{"formula": "Y₆LuScO₂", "sg": "Fm3̄m", "xc": "r²SCAN", "E_f [eV atom⁻¹]": -1.19}
{"formula": "LaSe₂", "sg": "Immm", "case": "under biaxial strain of +0.75% in the (010) plane", "xc": "PBEsol", "remark": "without LO-TO splitting", "highest Γ-point phonon frequency [cm^-1]": 278}
{"formula": "TaAg₂Cu₃", "sg": "P4mm", "case": "at p = 8 GPa", "xc": "HSE06", "N(E) within ~0.2 eV of EF [states/eV per atom]": 0.427}
{"formula": "HfPt₃S₈", "sg": "P3̄m1", "case": "under biaxial strain of +3% in the (0001) plane", "xc": "r2SCAN+D3(BJ)", "softest optical mode frequency at q = 0 (negative if unstable) [cm^-1]": 22.43}
{"formula": "ordered AlTlS₀.₅Se₁.₅", "sg": "P3m1", "xc": "PBEsol", "bulk modulus B0 [GPa]": 55}
{"formula": "VTe₂", "sg": "P3̄m1", "case": "[11̄00], [0001] shear strain component = +3.6%", "xc": "r2SCAN+D3(BJ)", "remark": "doubtful: the cells may be in different spin or electronic states, so their differences needn't come from the stated change", "magnetic moment [Bohr magnetons per atom]": 0.43}
{"formula": "Mo3S3Se2Te", "sg": "P3m1", "case": "+1.6% uniaxial strain along [1-100]", "xc": "r2SCAN+D3(BJ)", "mean strain normal to the load axis [%]": -0.399}
{"formula": "GeIBr", "sg": "Pmn2₁", "xc": "rVV10", "mean atomic volume [Å³ per atom]": 34.2}